AlP(100) grown on Sr2Sn(001) by r2SCAN+rVV10 with HSE06 band edges → barrier height for holes going from the film to the substrate -1.62 eV, barrier height for electrons going from the substrate to the film 0.122 eV
P-4m2 InGaP2(112) [zincblende (110)] on Fm-3m Rb2Se(110) by r2SCAN+rVV10 with HSE06 band edges → barrier height for holes going from the film to the substrate 0.892 eV, barrier height for electrons going from the substrate to the film 0.0416 eV
Na2Se(110) grown on ZnSe(110) by r2SCAN+rVV10 with HSE06 band edges → barrier height for holes going from the film to the substrate -0.565 eV, barrier height for electrons going from the substrate to the film 0.0410 eV
rhombohedral GeTe(11-20) grown on tetragonal HfO2(100), fit 3 by r2SCAN+rVV10 with HSE06 band edges → barrier height for holes going from the film to the substrate 3.86 eV, barrier height for electrons going from the substrate to the film -1.74 eV